| Crystal | Symmetry | System | Method | Surface energy γ [J/m2] |
|---|---|---|---|---|
| Cu2NiSn | Cmcm | (001)-oriented surface, film 8.6 angstroms in thickness | MACE-MPA-0 (machine-learned potential) | 1.0 |